With DFT-r2SCAN, we obtain for monoclinic caesium hydrogen sulfate (remark: without LO-TO splitting) a top optical phonon of 2964 cm-1.
With r2SCAN+rVV10, we obtain for Bi3InSe6 [Cmc21] (remark: without LO-TO splitting) a top optical phonon of 229 cm-1.
With DFT-r2SCAN, we obtain for BaZn2(BO3)2 [P212121] (remark: without LO-TO splitting) a top optical phonon of 1392 cm-1.
With r2SCAN+rVV10, we obtain for CsLuS2 [R-3m] (remark: without LO-TO splitting) a top optical phonon of 289 cm-1.